First-principles data

## GdReO4Br2 [I-4m2]
r2SCAN+rVV10 results
largest site-resolved magnetic moment: 6.90 μ_B
J_s: 0.00 T
FM stabilisation energy against the most favourable competing order: -1 meV per magnetic atom

## MnNi3H4 [Pm-3m]
r²SCAN results
enthalpy of formation: 0.0 eV/atom

## Lu2Hf3O9 [P1]
PBE results
mass density: 9.92 g cm⁻³
E_compound − E_competing phases: 38 meV atom⁻¹
cohesive energy per atom: 7.43 eV/atom

## MnGe3O7 [R-3]
r2SCAN+U+rVV10 results
net magnetization: 0.0 Bohr magnetons per atom

## Zr5Pt3 [P6_3/mcm]
r²SCAN results
enthalpy of formation: -0.9 eV/atom

## Mn3SiN4 [I-4m2]
r²SCAN results
mean atomic volume: 10 Å³/atom

## CaHI [P4/nmm]
vdW-DF-cx results
mass density: 4.07 g cm⁻³
E_compound − E_competing phases: -41 meV atom⁻¹
lab value: density = 3.65 g/cm³ (PbClF type, 298 K)

## Y2Fe15Ga2 [R-3m]
r²SCAN results
mass density: 7.20 g cm⁻³
E_compound − E_competing phases: 138 meV atom⁻¹
cohesive energy per atom: 4.44 eV/atom
total density of states (TDOS) at E_F: 0.60 per eV per atom

## SrGeB2Se6 [P1]
HSEsol results
computed minimum vertical gap between the valence and conduction bands: 2.72 eV
mass density: 4.97 g cm⁻³
E_compound − E_competing phases: 8 meV atom⁻¹

## Rb3CoCl5 [P222_1]
r2SCAN+U+rVV10 results
net magnetization: 0.0 Bohr magnetons per atom

## NaBeSb [P-6m2]
r²SCAN results
ion-clamped dielectric constant (r²SCAN): 7.76

## ScTa2O6Br [Cmcm]
r2SCAN+rVV10 results
mass density: 6.49 g cm⁻³
cohesive energy per atom: 6.96 eV/atom

## MnRuBr5 [Cm], double counting: following, kelvin: 600
PBEsol+DMFT at 600 K results
magnetic-ion share of the DMFT DOS at the gap edge where that share is smaller (0 if gapless or if a wide band sets the gap): 77 %

## YI3 [P6_3/mmc]
HSE06+D3 results
computed VBM–CBM gap: 2.4 eV

## LuHfNbO6 [Pc]
r²SCAN results
mean atomic volume: 12 Å³/atom

## Pa2NiAsP [P63/mmc]
r²SCAN results
mean atomic volume: 20 Å³/atom

## NaOH·4H2O [Amm2]
r2SCAN+rVV10 results
mean atomic volume: 9 Å³/atom

## Li2Pt4ZnAl [P4/mmm]
r²SCAN results
mass density: 13.85 g cm⁻³
cohesive energy per atom: 4.65 eV/atom
total density of states (TDOS) at E_F: 0.19 per eV per atom

## Mn2TlAsTe [I4mm]
r²SCAN results
largest site-resolved magnetic moment: 4.01 μ_B
J_s: 0.00 T
FM stabilisation energy against the most favourable competing order: -392.7 meV per magnetic atom

## PbHfCl6 [P-31c]
r2SCAN+rVV10 results
mean atomic volume: 27 Å³/atom

## LaBC8 [C2/m]
PBE results
mass density: 3.45 g cm⁻³
E_compound − E_competing phases: 33 meV atom⁻¹
cohesive energy per atom: 7.44 eV/atom
total density of states (TDOS) at E_F: 0.22 per eV per atom

## Ag3SbS3 [Cc]
r2SCAN+rVV10 results
computed minimum vertical gap between the valence and conduction bands: 1.71 eV

## LiNiCoO3 [C2/m]
r2SCAN+U results
net magnetization: 0.0 Bohr magnetons per atom

## NaTl2MoF6 [Fm-3m]
r2SCANh results
computed VBM–CBM gap: 2.6 eV

## Cs2CdCrCl6 [I4/mmm]
r2SCAN+rVV10 results
mass density: 3.93 g cm⁻³
E_compound − E_competing phases: 7 meV atom⁻¹
cohesive energy per atom: 3.32 eV/atom

## K13Fe4O17 [I-4]
r2SCAN+U results
mass density: 2.56 g cm⁻³
E_compound − E_competing phases: 111 meV atom⁻¹

## O3-LiVO2
r2SCAN+U results
shear modulus: 82 GPa
E: 203 GPa

## UO2 [Fm-3m]
r2SCAN+U results
shear modulus: 87 GPa
E: 228 GPa
lab value: shear modulus = 87 GPa (cubic, 293 K, polycrystal average from single-crystal data), Young's modulus = 230 GPa (ceramic, 298 K, theoretically dense)

## BaAl2 [P6/mmm]
r²SCAN results
shear modulus: 26 GPa
E: 65 GPa

## Mn3Si [Pm-3n], without spin polarization
r²SCAN results
K_0: 281 GPa

## 3R-AgNiO2, bands: r2scan, kelvin: 600
r2SCAN+DMFT on the frontier bands at 600 K, paramagnetic results
paramagnetic gap from DMFT on the frontier bands: 0.0 eV
paramagnetic-state persistent on-site moment (one Cartesian component) from dynamical mean-field theory on the frontier bands: 0.7 μ_B

## Hf2VAl3 [P6_3/mmc], without spin polarization
r²SCAN results
mean atomic volume: 17 Å³/atom